First-principles data

Q: What does r2SCAN+rVV10 give for a loss peak (mostly the O-H stretch of weakly hydrogen-bonded OH bonded to Si) in the infrared difference spectrum (after less before, reacting groups only, field normal to the surface, 20 cm-1 line width) of the step O-HfCl3* + HCOOH → O-HfCl2(O2CH)* + HCl (earlier: HfCl4 binds at O-H and loses Cl as HCl) on α-cristobalite SiO2(101) slab bearing 4.9 single silanols (≡Si-OH) per square nanometer of surface (lateral cell size 1.6 nm²) (remark: not checked against measurements; the product may have lower forms)?
A: The infrared intensity lost (per cell, as that of one line of the same height) is 81 km/mol.

Task: estimate the hybrid DFT (HSE06) result for the (Sr_Hf + Li_i) complex in baddeleyite-type hafnium oxide (charge 0, spin 1/2, about C1 symmetry, nucleus: O with 1 Li at 2.01 Å, 2 Hf at 2.02 to 2.10 Å, 1 O at 2.11 Å and 1 Sr at 2.46 Å, 2.11 Å from the atom with the most spin) (remark: this charge is never the stable one).
Answer: isotropic ¹⁷O hyperfine coupling a -58.7 MHz, axial ¹⁷O hyperfine coupling b (A∥ = a + 2b) -71.6 MHz, quadrupole coupling eQVzz/h of ¹⁷O -6.46 MHz, field-gradient asymmetry η 0.26, net spin on the atom (in its Voronoi cell) 0.431 electrons and net s spin on the atom (in its PAW sphere) 0.010 electrons